Simulation summary

We ran PET-OMat-S+D3(BJ) (machine-learned potential) on Cd$_{6}$Zn$_{2}$Se$_{5}$Te$_{3}$ in P3m1, No. 156 and found that its lowest optical phonon at the zone centre (negative if imaginary) is 15.25 cm⁻¹. We ran AM05 on Cs3Br2Cl in Cmcm (remark: doubtful: it includes the strain energy of another functional's geometry) and found that its energy of formation is -1.85 eV/atom. We ran SevenNet-l3i5 (machine-learned potential) on Y2Cu2Sn2Se5S in P1 and found that its bulk modulus is 33 GPa. We ran GGA-PBEsol on GaIn4N5 in I-4m2 (on the lattice of ScIn4N5) (remark: without LO-TO splitting) and found that its top optical phonon is 564 cm-1. We ran r2SCAN+SOC on HfRhPtZn in I$\bar{4}$m2, No. 119 and found that its density of states within about 0.2 eV of the Fermi level is 0.273 states/eV per atom and its mean Fermi velocity is 7.546 10⁵ m/s. We ran MACE-MPA-0 (machine-learned potential) on LuHOSe in P21/m and found that its energy of formation is -2.07 eV/atom. When TiPdNiSi in F$\bar{4}$3m, No. 216 is calculated with BLYP (remark: doubtful: it includes the strain energy of another functional's geometry), the energy of formation is -0.41 eV/atom. We ran HSE on YCu$_{4}$Ag in F$\bar{4}$3m, No. 216 (same cell size and shape as YPd$_{4}$Ag) and found that its calculated band gap is 0.00 eV.